We ran CHGNet 0.3.0 (machine-learned potential) on Ga2Ni3IrCo2 (P-4m2, no. 115) (-0.75% (001) biaxial strain) (remark: doubtful: it relaxed to a cell whose proportions differ from the given one's by over 8%) and found that its strain energy is 0.722 meV per atom and its average in-plane stress (tensile positive) is -1.482 GPa.